Computed values

Calculations on ScTh2PS4 (Pmc21) with r²SCAN yield a ΔH_f of -2.07 eV/atom.